Calculated properties

- MgMnTe3Tl (P21/m, no. 11): r²SCAN+rVV10 VBM-referenced center of mass of the occupied Te 5s partial DOS -10.94 eV, number of electrons in occupied 5p states per Te atom 4.8, VBM-referenced center of mass of the occupied Te 5p partial DOS -2.38 eV
- Tl2YNpSe4 (P2/m): r²SCAN+rVV10 VBM-referenced center of mass of the occupied Np 5f partial DOS -0.76 eV, number of electrons in occupied 4p states per Se atom 4.6, VBM-referenced center of mass of the occupied Se 4p partial DOS -3.02 eV
- BaBrTeTl (R-3m, no. 166): r²SCAN+rVV10 VBM-referenced center of mass of the occupied Te 5s partial DOS -9.57 eV, number of electrons in occupied 5p states per Te atom 4.9, VBM-referenced center of mass of the occupied Te 5p partial DOS -0.97 eV, number of electrons in occupied 4p states per Br atom 5.8, VBM-referenced center of mass of the occupied Br 4p partial DOS -2.95 eV
- Br2ILa (Cmcm, no. 63): r²SCAN+rVV10 VBM-referenced center of mass of the occupied Br 4p partial DOS -2.43 eV
- Cl6CsPb2Tl (Amm2, no. 38): r²SCAN+rVV10 VBM-referenced center of mass of the occupied Pb 6s partial DOS -6.59 eV, number of electrons in occupied 6p states per Pb atom 1.3, number of electrons in occupied 3p states per Cl atom 5.5, VBM-referenced center of mass of the occupied Cl 3p partial DOS -2.56 eV
- BaCsPaS4 (I4mm, no. 107): r²SCAN+rVV10 VBM-referenced center of mass of the occupied Pa 5f partial DOS -1.24 eV, number of electrons in occupied 3p states per S atom 4.7, VBM-referenced center of mass of the occupied S 3p partial DOS -1.58 eV
- GaMnSe3 (C2/m, no. 12): r²SCAN+rVV10 VBM-referenced center of mass of the occupied Se 4p partial DOS -2.82 eV
- Br6Cs3In (P42/m, no. 84): r²SCAN+rVV10 VBM-referenced center of mass of the occupied Br 4p partial DOS -0.99 eV
- AuInS2 (Pccm, no. 49): r²SCAN+rVV10 VBM-referenced center of mass of the occupied S 3p partial DOS -3.25 eV
- BaGeTe3 (C2/m, no. 12): r²SCAN+rVV10 VBM-referenced center of mass of the occupied Te 5s partial DOS -10.53 eV, number of electrons in occupied 5p states per Te atom 4.6, VBM-referenced center of mass of the occupied Te 5p partial DOS -1.98 eV
- Cl6GeRb2Sr (P21/c, no. 14): r²SCAN+rVV10 VBM-referenced center of mass of the occupied Cl 3p partial DOS -2.09 eV
- RbLiUTe3 (Cmcm): r²SCAN+rVV10 VBM-referenced center of mass of the occupied Te 5s partial DOS -10.20 eV, number of electrons in occupied 5p states per Te atom 4.6, VBM-referenced center of mass of the occupied Te 5p partial DOS -1.80 eV
- K2NaAcBr6 (P21/c): r²SCAN+rVV10 VBM-referenced center of mass of the occupied Br 4p partial DOS -0.74 eV
- GeK2MgTe4 (I-42m, no. 121): r²SCAN+rVV10 VBM-referenced center of mass of the occupied Te 5s partial DOS -10.12 eV, number of electrons in occupied 5p states per Te atom 4.8, VBM-referenced center of mass of the occupied Te 5p partial DOS -1.52 eV
- Ba2MnPuS5 (Cmc21, no. 36): r²SCAN+rVV10 VBM-referenced center of mass of the occupied Pu 5f partial DOS -1.49 eV, number of electrons in occupied 3p states per S atom 4.9, VBM-referenced center of mass of the occupied S 3p partial DOS -2.15 eV
- As2Ge (Pbam, no. 55): r²SCAN+rVV10 VBM-referenced center of mass of the occupied As 4p partial DOS -3.14 eV
- Br2Cl4Rb2Te (I4/m, no. 87): r²SCAN+rVV10 VBM-referenced center of mass of the occupied Br 4p partial DOS -1.82 eV, number of electrons in occupied 3p states per Cl atom 5.5, VBM-referenced center of mass of the occupied Cl 3p partial DOS -2.28 eV
- Cl8InPb2Rb (P2/m, no. 10): r²SCAN+rVV10 VBM-referenced center of mass of the occupied In 5s partial DOS -6.58 eV, number of electrons in occupied 5p states per In atom 1.4, number of electrons in occupied 3p states per Cl atom 5.5, VBM-referenced center of mass of the occupied Cl 3p partial DOS -1.75 eV
- AgBr5RbY (C2/c, no. 15): r²SCAN+rVV10 VBM-referenced center of mass of the occupied Br 4p partial DOS -1.97 eV
- Ag2Pb3Se4 (C2/m, no. 12): r²SCAN+rVV10 VBM-referenced center of mass of the occupied Se 4p partial DOS -2.34 eV
- CsTlGeSeS2 (C2/m): r²SCAN+rVV10 VBM-referenced center of mass of the occupied Ge 4s partial DOS -9.71 eV, number of electrons in occupied 4p states per Ge atom 2.2, number of electrons in occupied 4p states per Se atom 4.6, VBM-referenced center of mass of the occupied Se 4p partial DOS -1.48 eV, number of electrons in occupied 3p states per S atom 4.7, VBM-referenced center of mass of the occupied S 3p partial DOS -2.20 eV
- CsMnScSe3 (Cmcm, no. 63): r²SCAN+rVV10 VBM-referenced center of mass of the occupied Se 4p partial DOS -2.13 eV
- KNpSnCl6 (P-31c): r²SCAN+U VBM-referenced center of mass of the occupied Sn 5s partial DOS -5.03 eV, number of electrons in occupied 5p states per Sn atom 1.2, number of electrons in occupied 3p states per Cl atom 5.5, VBM-referenced center of mass of the occupied Cl 3p partial DOS -3.16 eV
- Ba2Cu2US5 (C2/m): DFT-r2SCAN VBM-referenced center of mass of the occupied U 5f partial DOS -0.96 eV, number of electrons in occupied 3p states per S atom 5.0, VBM-referenced center of mass of the occupied S 3p partial DOS -3.51 eV
- CsS2SeSn (P-1, no. 2): r²SCAN+rVV10 VBM-referenced center of mass of the occupied Se 4p partial DOS -2.26 eV, number of electrons in occupied 3p states per S atom 4.8, VBM-referenced center of mass of the occupied S 3p partial DOS -1.80 eV
- BaI8Pb3 (R-3m, no. 166): r²SCAN+rVV10 VBM-referenced center of mass of the occupied I 5p partial DOS -1.33 eV
- Bi2CuSbSe5 (Cmc21, no. 36): r²SCAN+rVV10 VBM-referenced center of mass of the occupied Sb 5s partial DOS -8.63 eV, number of electrons in occupied 5p states per Sb atom 2.5, number of electrons in occupied 4p states per Se atom 4.6, VBM-referenced center of mass of the occupied Se 4p partial DOS -3.04 eV
- CsTlBeBr4 (P21/m): r²SCAN+rVV10 VBM-referenced center of mass of the occupied Br 4p partial DOS -1.62 eV
- Br6Hg2PaRb (P21/c, no. 14): r²SCAN+rVV10 VBM-referenced center of mass of the occupied Pa 5f partial DOS -2.12 eV, number of electrons in occupied 4p states per Br atom 5.2, VBM-referenced center of mass of the occupied Br 4p partial DOS -2.43 eV
- Bi2LaLi3 (P-3m1, no. 164): DFT-r2SCAN VBM-referenced center of mass of the occupied Bi 6p partial DOS -1.97 eV
- LiTlTcBr6 (P-31c): r²SCAN+rVV10 VBM-referenced center of mass of the occupied Br 4p partial DOS -2.17 eV
- Cl8Hg2RbTl (P-1, no. 2): r²SCAN+rVV10 VBM-referenced center of mass of the occupied Hg 5d partial DOS -5.40 eV, number of electrons in occupied 3p states per Cl atom 5.5, VBM-referenced center of mass of the occupied Cl 3p partial DOS -1.44 eV